- C8N2F4 (P212121): r2SCAN+rVV10 electron density-of-states effective mass 8.2 m0, NC (300 K) 5.9e+20 cm⁻³, energy offset of the second conduction band from the first 0.00 eV, effective mass of holes 5.1 m0, mdh* 8.9 m0, Nv at 300 K 6.6e+20 cm⁻³
- GeVF4 (Pmn21): r2SCAN+U electron effective mass along a 0.83 m0, effective mass of electrons along the crystallographic c axis 1.1 m0, electron effective mass me* along the b direction 1.4 m0